ωB97M-V/C-PCM//B3LYP-D4 run on breaking of the Si-O bond in a cluster model of SiGe, Si(GeH3)3-OH, on reaction with HF2⁻ in the aqueous phase, plus 3 explicit H2O, etchant conc. 1 M, proceeding associatively (remark: this method missed its lab check) finished: maximum Gibbs energy rise from the reactants or any minimum to a later transition state at 25 °C = 53.5 kJ mol⁻¹, common logarithm of the transition-state theory (TST) rate per bond per second in 1 molar etchant at 25 °C = 3.4
LC-ωPBE-D3(BJ)/SMD//B3LYP-D4 run on the aqueous cleavage of the Si-N bond of Si(NH2)F2-NHSiH3 (a cluster model of silicon nitride) by F⁻ with NH4⁺, 3 further explicit waters, etchant at 1 mol/L, its parts already together, an alternative to the lowest path found, associative path (remark: this method missed its lab check; the vibrations don't confirm a saddle; ωB97M-V's Si-N barriers are far below those from measured etch rates) finished: maximum Gibbs energy rise from the reactants or any minimum to a later transition state at 25 °C = 33.3 kJ mol⁻¹
PBE0-D3(BJ)/SMD//B3LYP-D4 run on hydrolysis of the B-O bond of [BF3-OSiH3]⁻, a cluster model of borosilicate glass, in water, direct pathway with no adduct intermediate, in pure water, 3 extra water molecules treated explicitly (remark: this method missed its lab check) finished: maximum Gibbs energy rise from the reactants or any minimum to a later transition state at 25 °C = 161.5 kJ mol⁻¹, log₁₀(k_TST/s⁻¹) per bond (pure H₂O, 25 °C) = -15.5
ωB97M-V/SMD//B3LYP-D4 run on breaking of the Sc-N bond in a cluster model of ScN, ScF2(H2O)-NHSc(OH)2(H2O), on reaction with HF in the aqueous phase, 3 additional explicit water molecules, 1 M etchant, pathway in which the metal first binds the incoming group (remark: this method missed its lab check; the metal has fewer neighbors than in many solids, so may react far more easily than its film; the metal may hold too few waters; ωB97M-V's barriers on metals are below measured ones; forms with a further bridge, which can be much lower, were left out) finished: maximum Gibbs energy rise from the reactants or any minimum to a later transition state at 25 °C = 54.5 kJ mol⁻¹, common logarithm of the transition-state theory (TST) rate per bond per second in 1 molar etchant at 25 °C = 3.3
ωB97M-V/C-PCM//B3LYP-D4 run on the aqueous cleavage of the Ge-O bond of GeF3-OSi(OH)3 (a cluster model of a silicate of Ge) by F⁻, 3 further explicit waters, etchant at 1 mol/L, an alternative to the lowest path found, associative path (remark: this method missed its lab check; rough, as a constrained structure stands in for a saddle) finished: maximum Gibbs energy rise from the reactants or any minimum to a later transition state at 25 °C = 36.0 kJ mol⁻¹
LC-ωPBE-D3(BJ)/SMD//B3LYP-D4 run on breaking of the Zr-O bond in a cluster model of ZrO2, Zr(OH)3-OZr(OH)3, on reaction with HF in the aqueous phase, 6 further explicit waters, etchant at 1 mol/L, a second alternative to the lowest path found, a path on which the metal first binds the new group (remark: this method missed its lab check; the metal has fewer neighbors than in many solids, so may react far more easily than its film; the metal may hold too few waters; ωB97M-V's barriers on metals are below measured ones; forms with a further bridge, which can be much lower, were left out) finished: maximum Gibbs energy rise from the reactants or any minimum to a later transition state at 25 °C = 53.1 kJ mol⁻¹
PBE0-D3(BJ)/SMD//B3LYP-D4 run on breaking of the Al-P bond in a cluster model of AlP, Al(OH)2(H2O)-PH2, on reaction with OH⁻ in the aqueous phase, hydrolysis in 1 M etchant with 3 extra explicit solvent waters (remark: this method missed its lab check; the metal has fewer neighbors than in many solids, so may react far more easily than its film; the metal may hold too few waters; ωB97M-V's barriers on metals are below measured ones) finished: maximum Gibbs energy rise from the reactants or any minimum to a later transition state at 25 °C = 35.2 kJ mol⁻¹, common logarithm of the transition-state theory (TST) rate per bond per second in 1 molar etchant at 25 °C = 6.6
LC-ωPBE-D3(BJ)/SMD//B3LYP-D4 run on peracetic acid oxidation of the Ge–Ge bond of the Ge model cluster Ge(OH)2F–GeH3 in water, explicit solvation by 3 extra H2O, etchant conc. 1 M, nonconcerted oxidation, alternate mechanism to the lowest found (remark: this method missed its lab check; ωB97M-V's barriers for Ge and SiGe are far above those from measured etch rates) finished: maximum Gibbs energy rise from the reactants or any minimum to a later transition state at 25 °C = 133.2 kJ mol⁻¹
ωB97M-V/C-PCM//B3LYP-D4 run on the aqueous oxidation of the Si-H bond of SiH2(SiH3)-H (a cluster model of silicon) by H2O2 with HF, 3 further explicit waters, etchant at 1 mol/L, its parts already together, multistep oxidation (remark: this method missed its lab check) finished: maximum Gibbs energy rise from the reactants or any minimum to a later transition state at 25 °C = 154.0 kJ mol⁻¹, per-bond log10 TST rate (rate in s⁻¹) for 1 M preassociated etchant at T = 25 °C = -14.2
LC-ωPBE-D3(BJ)/SMD//B3LYP-D4 run on HCl-induced In–O bond scission in In(OH)2(H2O)-OSi(OH)3 (a cluster representing indium silicate) in water, with 3 extra explicit solvent waters and 1 molar etchant (already assembled), an alternative to the lowest-lying pathway found, new ligand first attaches to the metal center (remark: this method missed its lab check; the metal has fewer neighbors than in many solids, so may react far more easily than its film; the metal may hold too few waters; ωB97M-V's barriers on metals are below measured ones; forms with a further bridge, which can be much lower, were left out) finished: maximum Gibbs energy rise from the reactants or any minimum to a later transition state at 25 °C = 31.1 kJ mol⁻¹
ωB97M-V/SMD//B3LYP-D4 run on In(OH)2(H2O)-PH2 + H2O2 reaction in water (In–P bond oxidation, cluster model of InP), explicit solvation by 6 extra waters, 1 molar etchant, oxidation in more than one elementary step (remark: this method missed its lab check; probably too high, as this functional overestimates saddles with a long O-O bond; the metal has fewer neighbors than in many solids, so may react far more easily than its film; the metal may hold too few waters; ωB97M-V's barriers on metals are below measured ones) finished: maximum Gibbs energy rise from the reactants or any minimum to a later transition state at 25 °C = 123.3 kJ mol⁻¹, common logarithm of the transition-state theory (TST) rate per bond per second in 1 molar etchant at 25 °C = -8.8
r2SCAN-D4/SMD//B3LYP-D4 run on the aqueous cleavage of the Si-C bond of Si(OSiH3)2(OH)-CH3 (a cluster model of a low-k organosilicate) by F⁻ with NH4⁺, 3 further explicit waters, etchant at 1 mol/L, its parts already together, an alternative to the lowest path found, associative path (remark: this method missed its lab check) finished: maximum Gibbs energy rise from the reactants or any minimum to a later transition state at 25 °C = 161.9 kJ mol⁻¹